Computed values

[r²SCAN] VCuTe₂ (vanadium copper telluride) (space group P2₁/m): crystallographic density Dx = 6.661 g/cm³, mean nearest-neighbour distance = 2.618 Å, a = 6.804 Å, b-axis lattice constant = 4.039 Å, c = 7.078 Å, β angle of the conventional unit cell = 108.6 °
[r²SCAN] TiNb2Pt4Al (space group R-3m): crystallographic density Dx = 13.48 g/cm³, mean nearest-neighbour distance = 2.584 Å, a = 4.487 Å, c = 22.07 Å, Pt-site bond length averaged over the 8 nearest neighbours = 2.778 Å
[r2SCAN+rVV10] SnHf₄Se₆Te₄ (space group P3m1): crystallographic density Dx = 7.228 g/cm³, mean nearest-neighbour distance = 2.737 Å, a = 3.857 Å, c = 32.39 Å, Sn-site bond length averaged over the 6 nearest neighbours = 2.811 Å
[r²SCAN] Pb₅Se₄Te (space group R3m): crystallographic density Dx = 7.290 g/cm³, mean nearest-neighbour distance = 2.866 Å, a = 5.285 Å, c = 41.80 Å, Pb-site bond length averaged over the 4 nearest neighbours = 3.006 Å
[r²SCAN] ZnPo (space group Fm-3m): crystallographic density Dx = 8.823 g/cm³, mean nearest-neighbour distance = 2.956 Å, a = 5.911 Å, minimum Zn–neighbor distance d_min = 2.956 Å [experiment: ZnPo (sphalerite, F-43m): density = 7.2 g/cm³]
[r²SCAN] CuGa2SbSe2 (space group I-4m2): crystallographic density Dx = 5.516 g/cm³, mean nearest-neighbour distance = 2.479 Å, a = 4.116 Å, c = 17.15 Å, Sb-site bond length averaged over the 4 nearest neighbours = 2.599 Å
[r²SCAN] PdNi₂Co₃FeMn (space group C2/c): crystallographic density Dx = 8.914 g/cm³, mean nearest-neighbour distance = 2.526 Å, a = 7.346 Å, b-axis lattice constant = 7.069 Å, c = 7.339 Å, β angle of the conventional unit cell = 90.16 °
[r²SCAN] Zr2PdLi3Al2 (space group P3m1): crystallographic density Dx = 4.473 g/cm³, mean nearest-neighbour distance = 2.618 Å, a = 4.396 Å, c = 8.067 Å, Li-site bond length averaged over the 11 nearest neighbours = 2.787 Å
[GGA-PBEsol] IrNi₆AgAl₈ intermetallic (space group Cmmm): crystallographic density Dx = 7.247 g/cm³, mean nearest-neighbour distance = 2.498 Å, a = 5.807 Å, b-axis lattice constant = 23.81 Å, c = 2.877 Å, Ir-site bond length averaged over the 12 nearest neighbours = 2.713 Å
[r²SCAN] LaZr2Ru2 (space group I4/mmm): crystallographic density Dx = 7.702 g/cm³, mean nearest-neighbour distance = 2.801 Å, a = 4.441 Å, c = 11.45 Å, Ru-site bond length averaged over the 5 nearest neighbours = 2.692 Å
[r²SCAN] scandium trihydride (space group R3̄c), at 10 GPa: crystallographic density Dx = 2.292 g/cm³, mean nearest-neighbour distance = 1.893 Å, Sc-site bond length averaged over the 6 nearest neighbours = 1.893 Å
[r²SCAN] AuRb₂I₃Br₂ (space group P1̄): crystallographic density Dx = 4.556 g/cm³, mean nearest-neighbour distance = 2.927 Å, a = 6.947 Å, b-axis lattice constant = 7.379 Å, c = 7.785 Å, Rb-site bond length averaged over the 8 nearest neighbours = 3.728 Å
[r2SCAN+D3(BJ)] HfWS₄ (hafnium tungsten sulfide) (space group C2/m): crystallographic density Dx = 6.880 g/cm³, mean nearest-neighbour distance = 2.448 Å, a = 13.13 Å, b-axis lattice constant = 3.398 Å, c = 5.917 Å, β angle of the conventional unit cell = 116.2 °
[r²SCAN] Mg₅Ag₆Al intermetallic (space group Immm): crystallographic density Dx = 6.249 g/cm³, mean nearest-neighbour distance = 2.792 Å, a = 4.634 Å, b-axis lattice constant = 6.530 Å, c = 13.97 Å, Al-site bond length averaged over the 14 nearest neighbours = 3.003 Å
[GGA-PBEsol] TaCo₂Cu intermetallic (space group Fm3̄m): crystallographic density Dx = 12.52 g/cm³, mean nearest-neighbour distance = 2.499 Å, a = 5.772 Å, Ta-site bond length averaged over the 12 nearest neighbours = 2.628 Å
[r²SCAN] Hg₄ZnSeTe₄ (space group Imm2): crystallographic density Dx = 7.351 g/cm³, mean nearest-neighbour distance = 2.749 Å, a = 4.533 Å, b-axis lattice constant = 4.537 Å, c = 32.01 Å, Zn-site bond length averaged over the 4 nearest neighbours = 2.680 Å